How well do first-principles methods describe ReCl5 (P21/c)?

Formation energy: lab: -373 kJ/mol, or -0.644 eV/atom (formation enthalpy, 298 K); -89 kcal/mol, or -0.643 eV/atom (formation enthalpy, single crystal, 298 K) | calculated: r2SCAN+rVV10 -0.857 eV/atom
Density: lab: 3.98 g/cm³ | calculated: r2SCAN+rVV10 4.13 g/cm³